First-principles data

1. monoclinic HfO<sub>2</sub> (P2<sub>1</sub>/c), Sc<sub>Hf</sub>-V<sub>O</sub> complex, charge +2, spin 1/2, on the O site with 3 Hf at a mean 2.08 Å, about C1 symmetry, nucleus: O with 1 Sc at 2.17 Å and 2 Hf at 2.19 to 2.31 Å, with the most spin: HSE06 principal ¹⁷O hyperfine value (smallest in size) 70.7 MHz, principal ¹⁷O hyperfine value (middle in size) 72.3 MHz, principal ¹⁷O hyperfine value (largest in size) -279 MHz, core-polarization part of the isotropic ¹⁷O hyperfine coupling 100 MHz